1. β-Si3N4(0001) with surface densities of 6.0 nm⁻² for NH2 and 6.0 nm⁻² for NH, band of the antisymmetric N-H stretch of hydrogen-bonded NH2 bonded to Ru and Si (one mode per cell) at the reacting site after the step Ru(dmbd)(CO)3 → Ru(dmbd)(CO)2* + CO (dmbd = 2,3-dimethylbutadiene), 1.5 nm² cell: r²SCAN+rVV10 (remark: such values missed their lab check in r2SCAN+rVV10; the product may have lower forms; rough for a hydrogen-bonded group) anharmonic frequency (Morse estimate) 3322 1/cm
2. α-cristobalite SiO2(101) with 4.9 single silanols per nm², band of the O-H stretch of hydrogen-bonded OH bonded to Ge (one mode per cell) at the reacting site after the step Ge-O-H* + HfCl4 → Ge-O-HfCl3* + HCl (earlier: GeCl4 binds at O-H and loses Cl as HCl, then H2O replaces the grafted group's Cl with OH, releasing HCl (three times)), 1.6 nm² cell: r²SCAN+rVV10 (remark: such values missed their lab check in r2SCAN+rVV10; the product may have lower forms; rough for a hydrogen-bonded group) anharmonic frequency (Morse estimate) 3022 1/cm
3. hydroxylated m-HfO2(-111) (2.3 terminal OH and 2.3 μ-OH per nm²), band of the O-H stretch of hydrogen-bonded OH bonded to two Hf (one mode per cell) at the reacting site after the step O-H* + SiH3(NSi2H6) → O-SiH3* + disilazane, 1.3 nm² cell: r²SCAN+rVV10 (remark: such values missed their lab check in r2SCAN+rVV10; the product may have lower forms; rough for a hydrogen-bonded group) anharmonic frequency (Morse estimate) 2956 1/cm
4. a-InGaZnO4 (6.9 OH/nm²), band of the O-H stretch of hydrogen-bonded OH bonded to two Zn (the lower in wavenumber of 2 such; one mode per cell) at the reacting site after the step O-MoO2Cl* + H2O → O-MoO2(OH)* + HCl (earlier: MoO2Cl2 binds at O-H and loses Cl as HCl), 1.2 nm² cell: r²SCAN+rVV10 (remark: such values missed their lab check in r2SCAN+rVV10; one small patch, and a learned potential made the glass; the product may have lower forms; rough for a hydrogen-bonded group) anharmonic frequency (Morse estimate) 3372 1/cm